When Ga3AlAs4 (P3m1) is calculated with PBE, the volume is 24 Å³ per atom.

When Sr3Ni6P2Sb4 (Immm) is calculated with PBE, the volume is 20 Å³ per atom.

When Mo2VReS8 (Pmm2) is calculated with LDA, the volume is 16 Å³ per atom.

When Ta3Ru2 (P4/mmm) (-1% (100) biaxial strain) is calculated with PET-MAD-S 1.6 (machine-learned potential), the volume is 16 Å³ per atom.